{"formula": "Be5 Sc1", "sg": "#191", "xc": "PW91", "density of states within about 0.2 eV of the Fermi level [states/eV per atom]": 0.259}
{"formula": "Bi1 Cu6 Ga1", "sg": "#187", "case": "-0.5% equibiaxial strain in (0001)", "xc": "AM05", "density of states within about 0.2 eV of the Fermi level [states/eV per atom]": 0.306}